Computed values

## anatase titania [I41/amd, No. 141], Ti-site Ge, spin magnetic moments of 1 and 0 μB in charge states +1 and 0, respectively
HISS results
remark: from an extrapolated curve; such barriers missed their lab check, and real ones can be far lower
activation barrier for capture of an electron at charge +1, Marcus model: 0.42 eV

## diamond-cubic germanium, substitutional N dopant paired with the O interstitial, spin magnetic moments of 0 and 1 μB in charge states +1 and 0, respectively
HISS results
remark: other motions may carry the capture; the carrier moves to other atoms on the way, and a lower barrier may exist; one vibration describes it poorly; such barriers missed their lab check, and real ones can be far lower
activation barrier for capture of an electron at charge +1, Marcus model: 0.10 eV

## α-aluminum oxide, Al-site C paired with an O vacancy, total spin moment of 0 μB in the +3 charge state and 1 μB in the +2 charge state, with a metastable structure in the +3 charge state
r2SCAN results
remark: one charge is never the lowest (negative U); the carrier changes its orbital on the way; such barriers missed their lab check, and real ones can be far lower
activation barrier for capture of an electron at charge +3, Marcus model: 0.82 eV
classical hole-capture energy barrier from the crossing of the configuration-coordinate curves, initial charge +2: 0.01 eV
Marcus-theory energy barrier to hole capture, initial charge +2: 0.00 eV

## alpha-quartz silicon dioxide [P3221, No. 154], Si-site Ga paired with Si-site Zr, spin magnetic moments of 1 and 0 μB in charge states 0 and -1, respectively
HSE06 results
remark: the pair isn't bound at some charges; the carrier changes its orbital on the way; such barriers missed their lab check, and real ones can be far lower
Marcus-theory energy barrier to hole capture, initial charge -1: 0.01 eV

## beta-silicon nitride, Si-site B paired with Si on the N site, N site type: 3 × Si at mean 1.73 Å, spin polarization 0 μB at q = 0 and 1 μB at q = -1
DD-r²SCAN results
remark: the same atoms are lower as another defect; one charge is never the lowest (negative U); other motions may carry the capture; such barriers missed their lab check, and real ones can be far lower
Marcus-theory energy barrier to hole capture, initial charge -1: 2.10 eV

## sinoite (disilicon dinitride oxide), Si-site Co, spin magnetic moments of 6 and 5 μB in charge states +1 and 0, respectively
DD-r²SCAN results
remark: such barriers missed their lab check, and real ones can be far lower
Marcus-theory energy barrier to hole capture, initial charge 0: 0.03 eV

## rutile germania, Ge-site Cu, spin magnetic moments of 4 and 3 μB in charge states +1 and 0, respectively
DD-r²SCAN results
remark: from an extrapolated curve; such barriers missed their lab check, and real ones can be far lower
activation barrier for capture of an electron at charge +1, Marcus model: 1.90 eV
classical hole-capture energy barrier from the crossing of the configuration-coordinate curves, initial charge 0: 0.05 eV
Marcus-theory energy barrier to hole capture, initial charge 0: 0.05 eV

## zincblende gallium(III) phosphide [F-43m, No. 216], Ga-site Rh, spin magnetic moments of 1 and 0 μB in charge states +1 and 0, respectively
r2SCAN results
remark: the spin is unsure; a lower electronic state was found; the carrier changes its orbital on the way; such barriers missed their lab check, and real ones can be far lower
Marcus-theory energy barrier to hole capture, initial charge 0: 0.03 eV